First-principles data

LAK on r2SCAN geometries gives an O atom (bonded to 3 In and 1 Zn; to 4 In and 1 Zn without the defect; 2.49 Å from the defect) at an O vacancy (charge +2; the missing O was bonded to 3 In and 1 Zn; nearest metals In at 2.0 Å, Zn at 2.4 Å, In at 2.5 Å, In at 2.6 Å and Zn at 3.2 Å) in amorphous In-Zn oxide (In:Zn = 2:1) (remark: such values missed their lab check; a learned potential made the glass) an electric quadrupole coupling constant C_Q of the O-17 nucleus of -1.62 MHz.